Task: estimate the DFT-r2SCAN result for a free-standing 0.44 nm thick (100) film of TaN (Fm-3m, cubic) (2-layer slab).
Answer: relaxed interlayer distance between layers 1 and 2 from the top 2.210 Å

Task: estimate the PBEsol ΔSCF on r²SCAN+rVV10 geometries result for an Al atom (bonded to 2 C and 2 Cl) of intact adsorbed [AlMe2Cl]2 on α-cristobalite SiO2(101) slab with single (Q3) silanols at a coverage of 4.9 nm⁻² (0.61 nm⁻² coverage) (remark: its lab check passed, but had no case like this; partly dissociated, with a bond stretched by over 18%; its calibration, in a metal, may not carry over).
Answer: BE(Al 2p3/2) relative to E_vac of the surface prior to adsorption (single-line experimental calibration) 79.11 eV

Q: What does r²SCAN+rVV10 give for a top Cu atom (originally bonded to 3 Cl) carrying 1 NMe3 on (110)-oriented CuCl surface (surface unit cell of 1.60 nm²) (remark: the whole slab distorted, so it may not be the real surface)?
A: The atoms-in-molecules (AIM) Bader charge of Cu is 0.63 e, the total Bader charge on the ligands is 0.14 e, the distance the Cu atom is displaced outwards is 0.72 Å, the shortest Cu-surface bond distance, d_min is 2.25 Å and the residual coordination number of the Cu atom to the surface is 3.

Task: estimate the r²SCAN+rVV10 result for the etch step H(g) → H (on the site's neighbour Ge), with the surface's Ge-Ge parted (the first reaction of H• near the Ge-Ge back bond of (*Ge)(*Si)(*SiH)GeH) on H-terminated Si0.5Ge0.5(100)-(2×1) with one H per dimer atom (near the site: one Ge that starts bonded to Si at 2.38, Ge at 2.44, Ge at 2.44 and Ge at 2.46 Å, 1.22 nm² cell) (remark: one random arrangement of the alloy).
Answer: length of the newly formed Ge–H bond in the product 1.57 Å

Task: estimate the DFT-r2SCAN result for a Ga atom (bonded to 5 O; 3.44 Å from the defect) at interstitial H (charge -1; as a hydroxyl; nearest metals Ga at 2.3 Å, Ga at 2.4 Å, In at 2.8 Å, In at 3.0 Å and In at 3.1 Å) in a-In-Ga-O (cation ratio In:Ga = 3:1) (remark: such values missed their lab check; a learned potential made the glass; it may ionize in a larger cell; metals trap two of the electrons, and in HSE06 such forms are almost never as stable as charge +1).
Answer: quadrupole interaction constant C_Q of the ⁷¹Ga nucleus 10.9 MHz and η_Q 0.44

Q: What does DD-RSH-CAM give for a boron dopant on a tellurium site in Mg3CdTe4 (P-43m, cubic) (ordered phase of the alloy) (remark: spin-orbit coupling matters here, and is left out; a lower state may be missing; a charge may not be stable; an unsure finite-size correction)?
A: The transition level (+5/+4) above E_v is 0.27 eV and the transition level (+5/+4) below E_c is 3.08 eV.

Q: What does r²SCAN+rVV10 give for the etch step HCl(g) → Cl (on 2 Sr) + H (on 1 OH), with the surface's Sr-O parted (HCl splitting its H-Cl bond, starting over Sr and O) on hydroxylated tetragonal SrTiO3(001) with SrO termination (OH bridging two Sr: 3.3 nm⁻², lattice OH: 3.3 nm⁻²) (surface unit cell of 1.21 nm²) (remark: not checked against measurements; the surface is metastable, as it has a lower form)?
A: The reaction energy ΔE_r from the isolated reactants to the product is -1.73 eV and the ΔE of the same dissociation (separated reactants → most stable product found, not necessarily bonded as written) is -2.18 eV.

Task: estimate the rev-vdW-DF2 result for the band of the bend of CH bonded to two C and Ru (the 5th highest in wavenumber of 5 such; 3 modes per cell) at the reacting site after the step Ru(EtCp)2 → C14H17Ru* + H* (Ru(EtCp)2 dissociates at a C-H bond of an ethyl's CH3) on clean Ir(111) surface (1.0 nm² supercell) (remark: not checked against measurements; the product may have lower forms).
Answer: infrared band strength per cell for out-of-plane polarisation 11 km/mol